DFT results

Ag1 F6 Tl1 [No. 5] by r2SCAN meta-GGA -> formation energy -1.51 eV per atom